Computed values

formula & symmetry & system & method & remark & result \\
\hline
hexafluorobutadiene adsorbed on amorphous HfO2 with 6.7 OH per nm² & - & undissociated, 0.84 molecules/nm² & ωB97M-V//r²SCAN+rVV10 & not checked against measurements; one small patch, and a learned potential made the glass & adsorption energy (negative if bound) -0.83 eV \\
α-cristobalite SiO$_2$ (101) with silanol number α$_{OH}$ = 4.9 nm⁻² (single silanols) & - & Cl atom (in Cl3H3MoN2; bonded to Mo; one of 2 alike) of the adsorbed product of the step O-MoCl4* + N2H4 → O-MoCl3(NHNH2)* + HCl (earlier: MoCl5 binds at O-H and loses Cl as HCl), coverage = 0.61/nm2 & PBEsol ΔSCF on r²SCAN+rVV10 geometries & not checked against measurements; the product may have lower forms & core-level Cl 2p3/2 binding-energy shift (relative to Cl bonded to H in gaseous HCl) -2.42 eV \\
bare RuAl (110) substrate & - & Si atom (bonded to 3 C and Cl) of intact adsorbed SiMe3Cl, coverage = 1.00/nm2 & RPBE ΔSCF on r²SCAN+rVV10 geometries & its lab check passed, but had no case like this; at best metastable, as a reacted form is lower; the hole is probably overscreened in this small cell & core-level Si 2p3/2 binding energy (from the Fermi level, calibrated to one measured line) 101.38 eV \\
in-layer Ti interstitial in free-standing InSe monolayer & - & - & dielectric-dependent range-separated hybrid r²SCAN & the same atoms are lower as another defect; such values missed their lab check & transition level above valence band (+1/0) 1.75 eV; transition level below conduction band (+1/0) 1.43 eV; transition level relative to the vacuum level (+1/0) -5.20 eV; transition level above valence band (0/-1) 2.50 eV; transition level below conduction band (0/-1) 0.68 eV; transition level relative to the vacuum level (0/-1) -4.45 eV \\
gas-phase reaction Zr(OMe)4 + NH3 → Zr(NH2)(OMe)3 + MeOH & - & - & transition-state theory on PBE0-D3(BJ) & not checked against measurements; the saddle lies below the separated products; the barrier from the reactants' complex may be much higher & log10 of the rate per molecule in s⁻¹ under 100 Pa of the co-reactant (200 °C) -1.0; log10 of the rate per molecule in s⁻¹ under 100 Pa of the co-reactant (300 °C) -0.2; log10 of the rate per molecule in s⁻¹ under 100 Pa of the co-reactant (400 °C) 0.4 \\
an isolated pair of neutral B and Rh atoms & - & lowest electronic state found, head-on collision, by centre-of-mass energy & scalar-relativistic LDA & not checked against measurements & distance of closest approach (at 1000 eV) 0.3817 Å; distance of closest approach (at 3000 eV) 0.2425 Å \\
rearranged form of amorphous InGaZnO4 with OH, after replacing 0.9 OH per nm² by Cl & - & reaction OH(surface) + 1/2 Cl2(g) → Cl(surface) + 1/2 O2(g) + 1/2 H2(g), 1.16 nm² cell & HSE06//r²SCAN+rVV10 & not checked against measurements; one patch of a glass that a learned potential made & mean reaction energy (from zero up to this coverage) 0.69 eV \\
C in place of one N atom 2.4 Å below the N-terminated ε-TaN(10-11) surface & - & - & rev-vdW-DF2 & - & height of C above the clean surface's top atoms -2.33 Å; displacement of C from the lattice site 0.04 Å; distance from C to the nearest Ta 2.04 Å; Bader charge of C -1.60 e; largest displacement of a host atom 0.04 Å \\
magnesium-doped GaAs (F-43m) with a dopant concentration of 3.4×10²⁰ atoms/cm³ (1.56% of the gallium replaced) & - & without spin-orbit coupling, periodic arrangement of neutral dopant atoms, undoped bulk r2SCAN cell dimensions & LAK on r²SCAN geometries & not checked against measurements & computed band gap of the undoped host 1.416 eV \\
amorphous In-Ga-Zn-O (In:Ga:Zn = 4:2:3) & - & O atom (bonded to 2 In and 1 Ga at 1.88 to 2.17 Å), quenched structure 4, no defects & HSE06 on r²SCAN geometries & such values missed their lab check; a learned potential made the glass & quadrupole coupling C_Q of ¹⁷O 4.34 MHz \\
gas-phase dissociative electron attachment e⁻ + Hf(OEt)3 → Hf(OEt)2 + OEt⁻ & - & - & ωB97M-V//ωB97X-D3(BJ) & not checked against measurements & thermochemical threshold energy at 0 K 3.17 eV \\
splitting of chemisorbed Ta(C$_2$H$_5$)Cl$_4$ into adsorbed Ta(C$_2$H$_4$)Cl$_4$ and a hydrogen adatom on Al-terminated Al$_3$Ta(110) & - & - & harmonic transition-state theory on rev-vdW-DF2 & this method missed its lab check on barriers; the barrier may be too low, as DFT didn't follow the whole path & log10 of the forward rate constant in s⁻¹ (200 °C) 7.0; log10 of the forward rate constant in s⁻¹ (300 °C) 7.9; log10 of the forward rate constant in s⁻¹ (400 °C) 8.6; log10 of the backward rate constant in s⁻¹ (300 °C, per site at unit coverages) 10.2 \\
O vacancy in the vicinity of the a-In$_3$GaZn$_2$O$_8$/a-Al$_2$O$_3$ interface & - & 2.6 Å deep in the a-In$_3$GaZn$_2$O$_8$ layer measured from interface 1, bonded to 3 In and 1 Zn & r2SCAN & one site in one model; one charge is only metastable; the glass itself may hold the carrier; the defect moves or rebonds away from this site; a lower structure may be missing; the same calculation in HSE06 missed its lab check & transition level above valence band of amorphous In3GaZn2O8 (+2/0) 1.19 eV \\
isolated neutral He–Ru atom pair & - & pair energy minus the sum of the isolated-atom energies, lowest state found & scalar-relativistic r²SCAN & not checked against measurements & interaction energy (2.2 Å apart) 0.278 eV; interaction energy (2.4 Å apart) 0.176 eV; interaction energy (2.6 Å apart) 0.112 eV; interaction energy (2.8 Å apart) 0.071 eV; interaction energy (3 Å apart) 0.044 eV \\
rock salt Ga0.75Sc0.25N with compensating vacancies on 4.17% of the cation sites and compensating vacancies on 4.17% of the N sites & - & fully relaxed, single Ga$_{34}$Sc$_{12}$N$_{46}$ SQS & r²SCAN+rVV10 & - & volume per cation site 20.19 Å³ \\
α-GeSe & Pnma & Ti on Ge's site & DD-RSH-CAM & less sure for a partly filled d or f shell; this method missed its lab check & transition level above valence band (+1/0) 0.48 eV; transition level below conduction band (+1/0) 0.82 eV \\
clean W(110) single-crystal surface & - & ordered monolayer of the alcohol C18H38O (R-OH → RO* + ½ H2, R = octadecyl), 2-molecule cell, 4.04 molecules/nm² & optB88-vdW on rev-vdW-DF2 geometries & not checked against measurements; noisy by about 0.05 eV & work function of the uncoated surface 5.07 eV \\
dissociation step *CCHCHCHCC → *CCHCHCHC + *C on the (111) facet of Ir & - & - & optB88-vdW//rev-vdW-DF2 & not checked against measurements & reaction energy (each species adsorbed separately) -0.40 eV \\
N$_2$* → 2 N* on NH-precovered Mo(110) (7.1 NH/nm²) & - & 1.12 nm² surface supercell & harmonic transition-state theory on rev-vdW-DF2 & this method missed its lab check on clean surfaces' barriers; the layer has a lower arrangement that the search missed; the layer rearranges into a higher form than its reference, and a lower one may exist; the search may have missed a lower arrangement of the layer; any barrier to entering the layer is left out & log10 of the reaction probability per collision from the gas (300 °C, if the layer doesn't block it) -0.1 \\
HfZrO4 & Cmmm & Co on Zr's site, in the growth that favours it most, with chemical potentials relative to the elements of -1.77 eV for Co and -9.04 eV for Zr & r²SCAN with HSE06 band edges & the host itself is unstable; the chemical potentials are unsure; not checked against measurements & formation energy with Fermi level in mid gap 0.60 eV \\
unimolecular decomposition of MoBr(CO)(g) to Mo(CO)(g) and Br(g) & - & - & ωB97M-V//ωB97X-D3(BJ) & not checked against measurements & bond dissociation energy at 0 K 4.23 eV \\
gas-phase dissociative ionization e⁻ + Ti(MeCp)F3 → TiF3⁺ + MeCp + 2 e⁻ & - & - & r²SCAN-D4//ωB97X-D3(BJ) & not checked against measurements & thermochemical threshold energy at 0 K 12.31 eV \\
amorphous In-Zn-O with In:Zn = 1:3 & - & In atom (neighbours O at 2.10, 2.10, 2.12, 2.21 and 2.27 Å; nearest metal Zn at 3.26 Å; 2.6 Å from the defect) at an O vacancy (charge +1; the missing O was bonded to 2 In and 2 Zn; nearest metals In at 1.8 Å, Zn at 2.3 Å, In at 2.6 Å, Zn at 3.2 Å and Zn at 3.3 Å) & HSE06 on r²SCAN geometries & not checked against measurements; a learned potential made the glass; it may ionize in a larger cell; this method's Ga and In couplings were 30 to 70% too small in two measured radicals; the isotropic part lacks core polarization; this form is never the stable one in HSE06 & isotropic ¹¹⁵In hyperfine coupling 97.0 MHz; principal ¹¹⁵In hyperfine value (smallest in size) 90.0 MHz; principal ¹¹⁵In hyperfine value (middle in size) 91.0 MHz; principal ¹¹⁵In hyperfine value (largest in size) 111 MHz \\
aqueous-phase Si–H scission by OH⁻ in the SiH(SiH$_3$)$_2$-H cluster model of Si & - & with 4 extra explicit water molecules and 1 M etchant, via an associative route & PBE0-D3(BJ)/SMD//B3LYP-D4 & this method missed its lab check & Gibbs energy barrier at 25 °C (largest rise from the reactants or any minimum reached first) 66.2 kJ/mol; log10 of the Eyring rate per bond in s⁻¹ (25 °C, 1 mol/L of etchant) 1.2 \\
gaseous MoO(NMe2)2⁻ & - & doublet, anion of: bis(dimethylamido)oxomolybdenum & ωB97X-D3(BJ) & - & zero-point energy 4.475 eV \\
amorphous In-Ga-Zn oxide (In:Ga:Zn = 3:1:1) & - & O atom (bonded to 3 In at 2.05 to 2.09 Å), defect-free, quenched sample 2 & r²SCAN with semicore states & such values missed their lab check; a learned potential made the glass & quadrupole coupling C_Q of ¹⁷O 3.58 MHz \\
antifluorite diiridium phosphide & - & - & PBEsol + Boltzmann transport & the same calculation in r2SCAN missed its lab check; the phonons aren't converged; the lattice has imaginary phonons at 295 K in one or more functionals & electron mean free path at 295 K, as ρλ over the phonon-limited resistivity 21.7 nm; current-weighted electron mean free path at 295 K 22.4 nm \\
Si (elemental silicon) & - & substitutional Hf dopant ($\mathrm{Hf_{Si}}$), neutral charge state, relaxed off-site Hf, defect density 1e20 cm^-3 & PBEsol (partly with r²SCAN force constants) + T-matrix and Boltzmann transport & the same calculation in r2SCAN missed its lab check; from a small supercell, whose images affect the defect strongly & reduction of the lattice thermal conductivity at 300 K 71 %; added thermal resistivity at 300 K 19 m K/kW \\
beta-trisilicon tetranitride & - & vacancy-Al pair ($\mathrm{Vac_{N}}$–$\mathrm{Al_{Si}}$), charge -1, spin 1/2, on the N site with 3 Si at a mean 1.73 Å, about Cs symmetry, nucleus: N with 3 Si at 1.72 to 1.76 Å, 1.76 Å from the atom with the most spin, mean of 2 alike & HSE06 & - & net p spin on the atom (in its PAW sphere) 0.025 electrons \\
tetragonal (P42/nmc) ZrO2 with Al on 3.12% of the cation sites and F on 1.56% of the anion sites & - & stress-free, one quasi-random Zr31AlO63F cell & r²SCAN+rVV10 & - & effective coordination number of Al 4.6; mean bond length of Al 1.848 Å; effective coordination number of Zr 6.6; mean bond length of Zr 2.150 Å; effective coordination number of O 3.2; mean bond length of O 2.137 Å \\
W atom occupying an Ti site in amorphous Ti$_{38}$B$_{25}$N$_{37}$ & - & sample mean, one value per site & RPBE on r²SCAN geometries & not checked against measurements; a learned potential made the glass; sites were chosen for an easy hop of the host's atom & binding energy to a neighbouring Ti vacancy (positive if they attract) -0.11 eV \\
gaseous VOCl3 & - & name: trichlorooxovanadium & PBE0-D3(BJ)//ωB97X-D3(BJ) & not checked against measurements & vertical ionization energy 11.60 eV; adiabatic ionization energy 11.42 eV; vertical electron affinity 2.96 eV; adiabatic electron affinity 3.53 eV; anion vertical detachment energy 4.01 eV \\